First-principles data

gaseous Co(C2H4)2, name: bis(ethylene)cobalt
functional: PBE0-D3(BJ)//ωB97X-D3(BJ)
remark: not checked against measurements
AEA: 0.38 eV
anion VDE: 0.77 eV

gaseous CNMe, name: methyl isocyanide
functional: CCSD(T)//ωB97X-D3(BJ)
remark: not checked against measurements; the ion is at best metastable; a dipole-bound anion wouldn't show in this basis
AEA to a weakly bound anionic complex of fragments: -0.16 eV